* Janus WSSe (Se-W-S from bottom to top) on monolayer MoSe2 with AbA CaC stacking, sites lettered from the bottom, anions in capitals, strained to a common lattice: RPA@PBEsol on r2SCAN+rVV10 geometries (remark: not checked against measurements; sensitive to the layer spacing, which this method didn't relax) energy relative to AbA BcB stacking -0.81 meV per unit cell
* bilayer of WSSe (S-W-Se from the bottom) on WSSe (Se-W-S from the bottom) midway between AbA BcB and AbA CaC stacking, sites lettered from the bottom, anions in capitals: LDA (remark: not checked against measurements) energy relative to AbA BcB stacking 19.24 meV per unit cell, interlayer spacing between the facing atomic planes 3.033 Å
* a parallel bilayer of WS2 in AbA AbA stacking, sites lettered from the bottom, anions in capitals: rev-vdW-DF2 (remark: not checked against measurements; sensitive to the choice of valence shells) energy relative to AbA BcB stacking 68.29 meV per unit cell, interlayer spacing between the facing atomic planes 3.645 Å
* parallel bilayer of WSe2 with its upper layer shifted 5/12 of the cell's long diagonal from AbA AbA stacking, at +2% biaxial strain, sites lettered from the bottom, anions in capitals, AbA BcB is at 1/3: r2SCAN+rVV10 (remark: not checked against measurements) energy relative to AbA BcB stacking 8.96 meV per unit cell, interlayer spacing between the facing atomic planes 3.311 Å, electrostatic potential step (vacuum above minus below) -34.9 mV
* parallel bilayer of H-MoTe2 midway between AbA BcB and AbA CaC stacking, at +1% biaxial strain, sites lettered from the bottom, anions in capitals: optB86b-vdW (remark: not checked against measurements; sensitive to the choice of valence shells) energy relative to AbA BcB stacking 23.38 meV per unit cell, interlayer spacing between the facing atomic planes 3.573 Å
* 0°-aligned MoSe2 homobilayer with a lateral offset midway between those of AbA BcB and AbA CaC stacking, at -1% biaxial strain, sites lettered from the bottom, anions in capitals: rev-vdW-DF2 (remark: not checked against measurements; sensitive to the choice of valence shells) energy relative to AbA BcB stacking 16.54 meV per unit cell, interlayer spacing between the facing atomic planes 3.295 Å
* bilayer of H-MoSTe (Te-Mo-S from the bottom) on WSe2 in AbA AbA stacking, sites lettered from the bottom, anions in capitals, strained to a common lattice: HSE06-D3(BJ) on r2SCAN+rVV10 geometries (remark: not checked against measurements; sensitive to the layer spacing, which this method didn't relax) energy relative to AbA BcB stacking 130.34 meV per unit cell
* bilayer of WSSe (Se-W-S from the bottom) on MoSSe (Se-Mo-S from the bottom) midway between AbA BcB and AbA CaC stacking, sites lettered from the bottom, anions in capitals, strained to a common lattice: r2SCAN+rVV10 (remark: not checked against measurements) energy relative to AbA BcB stacking 11.15 meV per unit cell, interlayer spacing between the facing atomic planes 3.294 Å, electrostatic potential step (vacuum above minus below) -1351.6 mV
* parallel bilayer of MoS2 with its upper layer shifted 5/12 of the cell's long diagonal from AbA AbA stacking, at -2% biaxial strain, sites lettered from the bottom, anions in capitals, AbA BcB is at 1/3: r2SCAN+rVV10 (remark: not checked against measurements) energy relative to AbA BcB stacking 7.55 meV per unit cell, interlayer spacing between the facing atomic planes 3.198 Å, electrostatic potential step (vacuum above minus below) -30.8 mV
* Janus WSSe (Se-W-S from bottom to top) on monolayer WSe2 with AbA CaC stacking, sites lettered from the bottom, anions in capitals, strained to a common lattice: rev-vdW-DF2 (remark: not checked against measurements; sensitive to the choice of valence shells) energy relative to AbA BcB stacking -0.25 meV per unit cell, interlayer spacing between the facing atomic planes 3.210 Å